Computed values

compound  space group  case  theory  closest Ti···Ti contact [Å]  d_min(Ti–Cu) [Å]  closest Cu···Cu contact [Å]
Cu  Fm-3m  randomly placed Ti atoms on Cu sites, defect-to-lattice-site ratio 12.0:100  PBEsol  2.49  2.51  2.45